Simulation summary

Lu₂Ni₂In in Cmmm, at the r2SCAN equilibrium geometry, lattice constants ordered c < a < b | LAK | ρ₀λ product along a (constant mean free path approximation): 9.56 ×10⁻¹⁶ Ω m² | (ρ₀λ)_b, constant mean free path: 29.4 ×10⁻¹⁶ Ω m² | (ρ₀λ)_c, constant mean free path: 11.2 ×10⁻¹⁶ Ω m² | resistivity times electron mean free path (same λ for all states, from the directional mean of the conductivity): 13.1 ×10⁻¹⁶ Ω m²
B2 IrAl in Pm3̄m | HSE06 (remark: not checked against measurements) | ρλ at constant λ: 26.9 ×10⁻¹⁶ Ω m²
CaCu₂Si₂ in I4/mmm, structure optimized with r2SCAN | GGA-PBEsol | ρ₀λ product along a (constant mean free path approximation): 14.0 ×10⁻¹⁶ Ω m² | (ρ₀λ)_c, constant mean free path: 9.64 ×10⁻¹⁶ Ω m² | resistivity times electron mean free path (same λ for all states, from the directional mean of the conductivity): 12.2 ×10⁻¹⁶ Ω m²
fluorite-type nickel disilicide | TASK (remark: not checked against measurements) | ρλ at constant λ: 15.4 ×10⁻¹⁶ Ω m²
Pd3In in Pm-3m | RPBE (remark: not checked against measurements) | ρλ at constant λ: 10.4 ×10⁻¹⁶ Ω m²
V₈N in P4₂/mnm, structure optimized with r2SCAN | r²SCAN | ρ₀λ product along a (constant mean free path approximation): 13.4 ×10⁻¹⁶ Ω m² | (ρ₀λ)_c, constant mean free path: 5.99 ×10⁻¹⁶ Ω m² | resistivity times electron mean free path (same λ for all states, from the directional mean of the conductivity): 9.47 ×10⁻¹⁶ Ω m²
RhPb₂ in I4/mcm, structure optimized with r2SCAN | r²SCAN | ρ₀λ product along a (constant mean free path approximation): 14.1 ×10⁻¹⁶ Ω m² | (ρ₀λ)_c, constant mean free path: 20.2 ×10⁻¹⁶ Ω m² | resistivity times electron mean free path (same λ for all states, from the directional mean of the conductivity): 15.7 ×10⁻¹⁶ Ω m²
Na in Im-3m, r2SCAN structure | LAK | ρλ at constant λ: 14.3 ×10⁻¹⁶ Ω m²
L10 CuAu | r²SCAN+SOC (remark: not checked against measurements; the lattice has imaginary phonons at 295 K in one or more functionals) | ρ₀λ product along a (constant mean free path approximation): 8.01 ×10⁻¹⁶ Ω m² | (ρ₀λ)_c, constant mean free path: 8.88 ×10⁻¹⁶ Ω m² | direction-averaged ρ₀λ product (constant mean free path approximation): 8.28 ×10⁻¹⁶ Ω m²
PtCd in P4/mmm, structure optimized with r2SCAN | r²SCAN+SOC | ρ₀λ product along a (constant mean free path approximation): 13.1 ×10⁻¹⁶ Ω m² | (ρ₀λ)_c, constant mean free path: 9.68 ×10⁻¹⁶ Ω m² | resistivity times electron mean free path (same λ for all states, from the directional mean of the conductivity): 11.7 ×10⁻¹⁶ Ω m²
skutterudite LaOs₄Sb₁₂, structure optimized with r2SCAN | r²SCAN+SOC | ρλ at constant λ: 44.2 ×10⁻¹⁶ Ω m²
TiNiAs in Pnma, r²SCAN geometry, b < a < c setting | r²SCAN | ρ₀λ product along a (constant mean free path approximation): 15.5 ×10⁻¹⁶ Ω m² | (ρ₀λ)_b, constant mean free path: 28.6 ×10⁻¹⁶ Ω m² | (ρ₀λ)_c, constant mean free path: 23.1 ×10⁻¹⁶ Ω m² | resistivity times electron mean free path (same λ for all states, from the directional mean of the conductivity): 21.0 ×10⁻¹⁶ Ω m²